We ran RPA, on RPBE's structures on the (001) HfSiAs surface (P4/nmm, no. 129) (sites: 1) and found that its E_ads(H) from the RPA is -0.30 eV, its OH adsorption energy E_ads calculated within the random-phase approximation (RPA) is 0.16 eV and its adsorption energy difference (H minus OH) in the random phase approximation is -0.46 eV.
We ran RPA, on RPBE's structures on the (001) CaFe2As2 surface (I4/mmm, no. 139) (sites: 1) and found that its E_ads(H) from the RPA is 0.72 eV, its CO adsorption energy E_ads calculated within the random-phase approximation (RPA) is -0.20 eV and its adsorption energy difference (H minus CO) in the random phase approximation is 0.92 eV.
We ran RPA, on RPBE's structures on the (001) surface of MgZr2N3 (I4/mmm) (sites: 1) and found that its E_ads(H) from the RPA is 0.95 eV.
We ran RPA, on RPBE's structures on the (110) ScAg3Hg4 surface (Im-3m, no. 229) (sites: 1) (remark: relaxed again to a volume 9% larger than its try's) and found that its E_ads(H) from the RPA is -0.02 eV.
When the (0001) Fe2Ir3 surface (R-3m, no. 166) is calculated with RPA, on RPBE's structures, the E_ads(H) from the RPA is -0.45 eV.
We ran RPA, on RPBE's structures on the (001) ScHfN2 surface (P4/nmm, no. 129) (sites: 1) and found that its E_ads(H) from the RPA is -0.31 eV.
We ran RPA, on RPBE's structures on the (011) orthorhombic PtSi surface (sites: 1) and found that its E_ads(H) from the RPA is -0.72 eV.
When the (010) Tb2PtSn surface (P21/m, no. 11) is calculated with RPA, on RPBE's structures, the E_ads(H) from the RPA is -0.44 eV, the CO adsorption energy E_ads calculated within the random-phase approximation (RPA) is -1.29 eV and the adsorption energy difference (H minus CO) in the random phase approximation is 0.85 eV.
We ran RPA, on RPBE's structures on the (001) KNiPtGe2 surface (F222, no. 22) (sites: 1) (remark: relaxed again to a b axis 7% longer than its try's) and found that its E_ads(H) from the RPA is 0.28 eV, its CO adsorption energy E_ads calculated within the random-phase approximation (RPA) is -0.03 eV and its adsorption energy difference (H minus CO) in the random phase approximation is 0.31 eV.
When the (111) surface of Ni3Pt5 (Cmmm) is calculated with RPA, on RPBE's structures, the E_ads(H) from the RPA is -0.54 eV.
When the (110) surface of NiIrGe2 (Pmc21) is calculated with RPA, on RPBE's structures, the E_ads(H) from the RPA is -0.31 eV.
We ran RPA, on RPBE's structures on the (0001) surface of ZnNb4S8 (P63/mmc) (sites: 1) and found that its E_ads(H) from the RPA is -0.58 eV.
We ran the study of adsorption in the RPA (on RPBE's orbitals and r2SCAN+rVV10's structures) on the (011) surface of Ba3O2Te (Immm) (sites: 1) and found that its E_ads(H) from the RPA is 0.12 eV.
When the (001) PdGeSb surface (P21/c, no. 14) (sites: 2) is calculated with RPA, on RPBE's structures, the E_ads(H) from the RPA is 0.16 eV, the CO adsorption energy E_ads calculated within the random-phase approximation (RPA) is -0.28 eV and the adsorption energy difference (H minus CO) in the random phase approximation is 0.44 eV.
We ran RPA, on RPBE's structures on the (001) Sm2IrAg surface (P21/m, no. 11) (sites: 1) (remark: relaxed again to a volume 10% larger than its try's) and found that its E_ads(H) from the RPA is -0.17 eV.